Compound, Space group, Functional, Remark, ΔE_mix vs. Cm Nb2TiVO8 and Cm Ta2TiVO8 [meV/atom]
TaNbTiVO8, Cm, r²SCAN, doubtful: it includes the strain energy of another functional's geometry, 0.357